Computed values

Within r²SCAN, TaP (tantalum phosphide) [Fm-3m] (no spin) is found to have a volume of 16.0 Å³ per atom.
Within r²SCAN, AgCuI2 [I-42d] is found to have a bulk modulus of 36 GPa.
Within r²SCAN, TmRh4Ge2 [Pnma] is found to have an energy of formation of -0.83 eV per atom.
Zr2NbB6 [P6/mmm] was studied in the RPA on formation and cohesion (on r2SCAN's orbitals), where its cohesive energy by the RPA equals 6.78 eV per atom.
Sr2H2Te(105) surface [I4/mmm] was studied in r²SCAN, where its surface energy equals 0.57 J/m².
Li3PdCu3 [P63/m] was studied in r²SCAN, where its density equals 5.97 g/cm³, its energy above competing phases equals 41 meV/atom, its cohesive energy equals 3.06 eV/atom and its states at Fermi level equals 0.28 per eV per atom.
Within r²SCAN, CaMg4Ga2 [Cmmm] is found to have a shear modulus of 27 GPa and a Young's modulus of 67 GPa.
Th(SeO3)(SeO4) [P21/c] was studied in r²SCAN, where its volume equals 15.0 Å³ per atom.
Within GW (G0W0@r2SCAN), Ca3MgO4 [Cmmm] is found to have a calculated band gap of 6.76 eV.
Within r²SCAN, Sr3Pd4As4(110) surface [Pmmm] is found to have a work function of 3.55 eV.
Within r²SCAN, La4ThN5 [I4/m] is found to have a shear modulus of 72 GPa and a Young's modulus of 184 GPa.
BiZrO4(01-1) surface [P-1] was studied in band alignment in G0W0 (on r2SCAN's bands) (remark: about 0.4 eV less on a face of like energy), where its electron affinity by G0W0 equals 4.59 eV and its margin for making oxygen at pH 7 by G0W0 equals 1.67 eV.